Calculated properties

With ωB97X-D3(BJ), we obtain for the gas-phase reaction between ZrF4 and GeH3 yielding ZrF3 and GeH3F by abstraction a q_Hirshfeld(Zr) in product 1 of 0.85 e, a r_Ge–F (new bond in product 2) of 1.75 Å, a MBO of the newly formed Ge–F bond in product 2 of 0.92 and a Hirshfeld charge at the Ge center of the second product of 0.41 e.